{"formula": "β-Si₃N₄(0001) with 6.0 NH₂/nm² and 6.0 NH/nm²", "case": "gain peak (mostly the scissor of NH2 bonded to Si; the higher in wavenumber of 2 such) in the infrared difference spectrum (after less before, reacting groups only, field normal to the surface, 20 cm-1 line width) of the step N-H* + HfBr4 → N-HfBr3* + HBr, 1.5 nm² supercell", "xc": "r2SCAN+rVV10", "remark": "not checked against measurements; the product may have lower forms", "IR intensity increase ΔI per cell, as one line of the same peak height [km/mol]": 30}
{"formula": "bare Si(001)-2×1", "case": "gain peak (mostly the scissor of PH2 bonded to Ge) in the infrared difference spectrum (after less before, reacting groups only, field normal to the surface, 20 cm-1 line width) of the step PH3(g) → PH2* + H* (at the two atoms of one dimer (bare Ge and bare Ge)), 2.4 nm² supercell", "xc": "r2SCAN+rVV10", "remark": "not checked against measurements; the product may have lower forms", "IR intensity increase ΔI per cell, as one line of the same peak height [km/mol]": 1.0}
{"formula": "uncovered (0001) face of ruthenium", "case": "gain peak (mostly the C-O stretch of CO bonded to Ni and Ru) in the infrared difference spectrum (after less before, reacting groups only, field normal to the surface, 20 cm-1 line width) of the step Ni(CO)4 → Ni(CO)3* + CO*, 1.0 nm² supercell", "xc": "r2SCAN+rVV10", "remark": "not checked against measurements; the product may have lower forms", "IR intensity increase ΔI per cell, as one line of the same peak height [km/mol]": 120}